Calculated properties

We ran DFT-r2SCAN on vacancy-assisted diffusion of substitutional copper on tungsten sites in bcc W (path: the lowest for long-range travel) (remark: the same calculation in PBEsol missed its lab check) and found that its activation volume for migration (positive when the barrier increases with pressure) is 0.1 Å³, its dE_m/dε for in-plane biaxial strain, (110) plane (ε > 0 in tension, min. over orientations) is -60 meV/%, its biaxial strain sensitivity of the activation energy for migration, (110) plane, tension positive, signed maximum over orientations is 47 meV/%, its lowest (signed) strain coefficient of the migration energy among orientations, under uniaxial tension along [100] is -12 meV/% and its (∂E_m/∂ε)_max over orientations, uniaxial stress along [100], tension positive is 4 meV/%. We ran DFT-HSE06 on Te migration by the vacancy mechanism in 4H-SiC (space group P63mc) (path: the lowest for long-range travel within one plane, on Si's site, paired with a vacancy of Si, charge +1) (remark: a rival form or path lies close; not checked against measurements) and found that its activation volume for migration (positive when the barrier increases with pressure) is 12.1 Å³. When vacancy-assisted diffusion of substitutional nitrogen on oxygen sites in ferroelectric orthorhombic HfO2 (path: the lowest for long-range travel along one line, charge +1) is calculated with DFT-HSE06 (remark: a rival form or path lies close; not checked against measurements), the activation volume for migration (positive when the barrier increases with pressure) is 2.0 Å³, the biaxial strain sensitivity of the activation energy for migration, (001) plane, tension positive is -269 meV/% and the strain derivative of the migration barrier for uniaxial stress along [100] (tensile strain positive) is -73 meV/%. We ran RPBE on vacancy-assisted diffusion of substitutional magnesium on copper sites in Cu (space group Fm-3m, #225) (path: the lowest for long-range travel) (remark: the same calculation in PBEsol missed its lab check) and found that its activation volume for migration (positive when the barrier increases with pressure) is 1.9 Å³, its dE_m/dε for in-plane biaxial strain, (111) plane (ε > 0 in tension, min. over orientations) is -24 meV/%, its biaxial strain sensitivity of the activation energy for migration, (111) plane, tension positive, signed maximum over orientations is -14 meV/%, its lowest (signed) strain coefficient of the migration energy among orientations, under uniaxial tension along [100] is -56 meV/% and its (∂E_m/∂ε)_max over orientations, uniaxial stress along [100], tension positive is 34 meV/%. When Ge_i diffusion in monoclinic Ga2O3 (path: the lowest for long-range travel along one line, charge +2) is calculated with DFT-PBEsol (remark: a rival form or path lies close; not checked against measurements), the activation volume for migration (positive when the barrier increases with pressure) is -2.3 Å³, the biaxial strain sensitivity of the activation energy for migration, (001) plane, tension positive is 49 meV/% and the strain derivative of the migration barrier for uniaxial stress along [100] (tensile strain positive) is -12 meV/%. When vacancy-assisted diffusion of substitutional ruthenium on titanium sites in C54 TiSi2 (space group Fddd, #70) (path: the lowest for long-range travel along one line) is calculated with RPBE (remark: a rival form or path lies close; not checked against measurements), the activation volume for migration (positive when the barrier increases with pressure) is 9.9 Å³, the biaxial strain sensitivity of the activation energy for migration, (001) plane, tension positive is -134 meV/% and the strain derivative of the migration barrier for uniaxial stress along [100] (tensile strain positive) is -66 meV/%. We ran DFT-r2SCAN on vacancy-assisted diffusion of substitutional gallium on silicon sites in c-Si (path: the lowest for long-range travel, charge 0) (remark: this method missed its lab check) and found that its activation volume for migration (positive when the barrier increases with pressure) is -12.8 Å³, its dE_m/dε for in-plane biaxial strain, (001) plane (ε > 0 in tension, min. over orientations) is 78 meV/%, its biaxial strain sensitivity of the activation energy for migration, (001) plane, tension positive, signed maximum over orientations is 115 meV/%, its lowest (signed) strain coefficient of the migration energy among orientations, under uniaxial tension along [110] is -34 meV/% and its (∂E_m/∂ε)_max over orientations, uniaxial stress along [110], tension positive is 117 meV/%. We ran DFT-r2SCAN on H_i diffusion in cubic CaF2 (path: the lowest for long-range travel, charge -1) (remark: a rival form or path lies close; not checked against measurements) and found that its activation volume for migration (positive when the barrier increases with pressure) is 4.4 Å³, its dE_m/dε for in-plane biaxial strain, (001) plane (ε > 0 in tension, min. over orientations) is -61 meV/%, its biaxial strain sensitivity of the activation energy for migration, (001) plane, tension positive, signed maximum over orientations is -22 meV/%, its lowest (signed) strain coefficient of the migration energy among orientations, under uniaxial tension along [110] is -24 meV/% and its (∂E_m/∂ε)_max over orientations, uniaxial stress along [110], tension positive is -1 meV/%.